Simulation summary

* UFe2B6 (Immm): DFT (r2SCAN) density of states N(E) averaged over approximately E$_{F}$ ± 0.4 eV 0.530 states/eV per atom, spin polarization near the Fermi level 32.42 %, maximum site-projected spin moment 1.742 μ_B
* Ti$_{3}$Mo$_{4}$RuN$_{8}$ (Cm, monoclinic), neutral vacancy on the Mo sublattice (site 3 of 4), 32-atom supercell: r²SCAN+D3(BJ) density of states N(E) averaged over approximately E$_{F}$ ± 0.4 eV 0.335 states/eV per atom
* Co$_{2}$ZnSn$_{4}$ (R$\bar{3}$m, rhombohedral): hybrid DFT (HSE06) density of states N(E) averaged over approximately E$_{F}$ ± 0.4 eV 0.372 states/eV per atom
* Zr$_{2}$Ti$_{3}$C$_{4}$N (Immm, orthorhombic): SCAN+rVV10 density of states N(E) averaged over approximately E$_{F}$ ± 0.4 eV 0.189 states/eV per atom
* ZrMoCN (P3, trigonal): DFT (r2SCAN) density of states N(E) averaged over approximately E$_{F}$ ± 0.4 eV 0.442 states/eV per atom
* Ti$_{3}$W$_{5}$ (C2/m, monoclinic), neutral W-on-Ti antisite (next to 8 Ti and 6 W), 24-atom supercell: TM density of states N(E) averaged over approximately E$_{F}$ ± 0.4 eV 0.915 states/eV per atom
* Sn$_{3}$Sb$_{4}$ (C2/m, monoclinic), Bi-on-Sn substitution (site 1 of 3), substituted fraction x = 1/18: r²SCAN-L density of states N(E) averaged over approximately E$_{F}$ ± 0.4 eV 0.424 states/eV per atom
* Nb$_{2}$Mn$_{3}$Pt (R$\bar{3}$m, rhombohedral): DFT-PBEsol density of states N(E) averaged over approximately E$_{F}$ ± 0.4 eV 1.112 states/eV per atom
* Cu2PSe4 (I-42m), I substituting for Se, 1 in 20: BEEF-vdW density of states N(E) averaged over approximately E$_{F}$ ± 0.4 eV 0.636 states/eV per atom
* SnPt$_{3}$Se$_{8}$ (P$\bar{3}$m1, trigonal): GFN1-xTB (tight binding) (remark: doubtful: it relaxed to a cell whose proportions differ from the given one's by over 8%) density of states N(E) averaged over approximately E$_{F}$ ± 0.4 eV 0.430 states/eV per atom
* V$_{2}$W (I4/mmm, tetragonal), Ti-on-vanadium substitution, substituted fraction x = 1/18: r²SCAN+rVV10 density of states N(E) averaged over approximately E$_{F}$ ± 0.4 eV 1.178 states/eV per atom
* CaNi2SiAs (I4mm): DFT (LDA) density of states N(E) averaged over approximately E$_{F}$ ± 0.4 eV 0.622 states/eV per atom
* Pt$_{2}$CuAl (P4/mmm, tetragonal): optB88-vdW density of states N(E) averaged over approximately E$_{F}$ ± 0.4 eV 0.215 states/eV per atom
* Y$_{8}$IrZn$_{2}$ (P$\bar{1}$, triclinic): DFT-PBEsol density of states N(E) averaged over approximately E$_{F}$ ± 0.4 eV 0.887 states/eV per atom
* AgNi$_{5}$Se$_{8}$ (I$\bar{4}$m2, tetragonal), neutral Ag-on-Ni antisite (6-fold site), 28-atom supercell: DFT-PBEsol density of states N(E) averaged over approximately E$_{F}$ ± 0.4 eV 0.657 states/eV per atom
* NiCu$_{7}$Zn$_{4}$ (P$\bar{1}$, triclinic), neutral vacancy on the Cu sublattice (next to 6 Cu and 6 Zn), 24-atom supercell: DFT-PBEsol density of states N(E) averaged over approximately E$_{F}$ ± 0.4 eV 0.344 states/eV per atom
* Sc$_{4}$SbTe$_{3}$ (C2/m, monoclinic), I-on-Te substitution (site 1 of 2), substituted fraction x = 1/18: hybrid DFT (HSE06) density of states N(E) averaged over approximately E$_{F}$ ± 0.4 eV 0.530 states/eV per atom
* CaCu$_{3}$AuAl$_{8}$ (C2/m, monoclinic): DFT (LDA) density of states N(E) averaged over approximately E$_{F}$ ± 0.4 eV 0.239 states/eV per atom
* Cu6Zn5Ge (P2/m): DFT (LDA) density of states N(E) averaged over approximately E$_{F}$ ± 0.4 eV 0.251 states/eV per atom
* BaSr2Ag6 (P6/mmm), neutral Ag interstitial, 27-atom cell: r²SCAN+D4 density of states N(E) averaged over approximately E$_{F}$ ± 0.4 eV 0.383 states/eV per atom
* Ti2NbRh3 (P4/mmm): hybrid DFT (HSE06) density of states N(E) averaged over approximately E$_{F}$ ± 0.4 eV 0.698 states/eV per atom
* InBi (P4/nmm, tetragonal), Ru-on-In substitution, substituted fraction x = 1/16: SOGGA density of states N(E) averaged over approximately E$_{F}$ ± 0.4 eV 0.455 states/eV per atom
* Hf$_{6}$VSb$_{2}$ (P31m, trigonal), neutral vanadium-on-Sb antisite, 27-atom supercell: DFT-PBEsol density of states N(E) averaged over approximately E$_{F}$ ± 0.4 eV 0.893 states/eV per atom
* RuGa$_{2}$Al$_{6}$ (P31m, trigonal), neutral vacancy on the Ga sublattice, 27-atom supercell: hybrid DFT (HSE06) density of states N(E) averaged over approximately E$_{F}$ ± 0.4 eV 0.270 states/eV per atom
* Pd$_{5}$Te (C2/m, monoclinic): MS-B86bl density of states N(E) averaged over approximately E$_{F}$ ± 0.4 eV 0.625 states/eV per atom
* Ti$_{2}$TaSn (P4$_{2}$/mmc, tetragonal), neutral vacancy on the Ta sublattice, 32-atom supercell: DFT-PBEsol density of states N(E) averaged over approximately E$_{F}$ ± 0.4 eV 1.330 states/eV per atom
* Sc$_{2}$Ag$_{3}$Ga$_{2}$ (C2/m, monoclinic): r²SCAN+SOC density of states N(E) averaged over approximately E$_{F}$ ± 0.4 eV 0.512 states/eV per atom
* ordered Mg$_{0.5}$Zn$_{0.5}$Sc$_{2}$Ag (R$\bar{3}$m, rhombohedral): MS-PBEl density of states N(E) averaged over approximately E$_{F}$ ± 0.4 eV 0.872 states/eV per atom
* YIrSi (Pnma, orthorhombic): vdW-DF3-opt1 density of states N(E) averaged over approximately E$_{F}$ ± 0.4 eV 0.450 states/eV per atom
* YPdGe2 (C2/m): r²SCAN+rVV10 density of states N(E) averaged over approximately E$_{F}$ ± 0.4 eV 0.322 states/eV per atom
* Ru$_{2}$Al$_{3}$ (I4/mmm, tetragonal): rev-vdW-DF2 density of states N(E) averaged over approximately E$_{F}$ ± 0.4 eV 0.331 states/eV per atom
* BaIr (P63/mmc), neutral Ba vacancy, 32-atom cell: DFT-PBEsol (remark: doubtful) density of states N(E) averaged over approximately E$_{F}$ ± 0.4 eV 0.639 states/eV per atom